DFT results

RuPoBr6 (P-1) by HSE06+D3 => ΔEf -0.42 eV per atom
YAlB4 (P6/mmm) by r2SCAN => ΔEf -0.32 eV per atom
Sc2CdGa (Fm-3m) by r2SCAN => ΔEf -0.48 eV per atom
Ti3Ru10B6 (P3m1), nonmagnetic calculation by r2SCAN => ΔEf -0.35 eV per atom
Sn2(S2)(P2S6)2 (I4/mmm) by r2SCAN+rVV10 => ΔEf -0.08 eV per atom
GaNbO2 (P21), no spin by r2SCAN => ΔEf -2.05 eV per atom
monoclinic HfO2 (P2_1/c) by r2SCAN => ΔEf -3.80 eV per atom; vs experiment: formation enthalpy -1144.7 kJ/mol (monoclinic, 298 K)
AgHg2BSe4 (I-4) by r2SCAN+rVV10 => ΔEf -0.16 eV per atom